First-principles data

crystal; symmetry; case; method; remark; result
rhombohedral BaCa6; R-3; -; PET-MAD-S 1.6 (machine-learned potential); -; formation energy 0.0 eV per atom
AgCuIn2S4; I-42m; (100) surface, 5.6 Å film; hybrid DFT (HSE06); -; calculated smallest direct gap 2.565 eV
CoAu5; -; (101)-oriented film, approx. thickness: 11 Å, orientation: {331} (parent cubic basis); hybrid DFT (HSE06); -; net magnetic moment 0.4 μB per atom
tetragonal Fe3Pt4Cu; P4/mmm; Mn_{Fe} (site 2 of 2), with 16.7% manganese; DFT (PBEsol); -; "density of states within about 0.4 eV of the Fermi level 0.849 states/eV per atom; spin polarisation near the Fermi level -11.88 %; net spin moment of the cell 19.47 μB; largest spin moment on one atom 3.130 μB"
orthorhombic Ca2CdBi2; Cmc21; Hg_{Cd}, 1 out of 6; DFT (r2SCAN); -; substitution energy 0.3 eV
tetragonal Hf2ZrIn4; P4/mbm; -; PET-MAD-S 1.6 (machine-learned potential); -; volume 23 Å³ per atom
Au4Ag5In; C2/m; (100) surface, 21.7 Å film; HSE12; doubtful: it includes the strain energy of another functional's geometry; surface energy 1.0 J/m²
tetragonal Ta3Au2; I4/mmm; neutral V_{Ta} (next to 2 Au and 12 Ta), supercell of 25 atoms; hybrid DFT (HSE06); -; density of states within about 0.4 eV of the Fermi level 0.452 states/eV per atom
triclinic Ca3Au8Si3; P-1; Ag_{Au} (site 4 of 4), 1 out of 16; DFT (PBEsol); -; density of states within about 0.4 eV of the Fermi level 0.363 states/eV per atom
(100)-oriented tetragonal HfRuPtSi2 surface; I-4m2; film thickness 5.9 Å; r2SCAN+rVV10+SOC; doubtful: it includes the strain energy of another functional's geometry; surface energy 2.5 J/m²
FeSi-type PdAl; -; Ge_{Al}, 1 out of 16; DFT (r2SCAN); -; density of states within about 0.4 eV of the Fermi level 0.208 states/eV per atom
CaAg2Ga; R-3m; -; DFT (PBEsol); -; formation energy -0.3 eV per atom